{"compound": "La₂InSi (lanthanum indium silicide)", "space_group": "Fm-3m, no. 225", "method": "r2SCAN meta-GGA", "ΔEf [eV per atom]": -0.50}
{"compound": "intermetallic Zr₂Ti₂Ru", "space_group": "R-3m, no. 166", "method": "GGA-PBEsol", "ΔEf [eV per atom]": -0.31}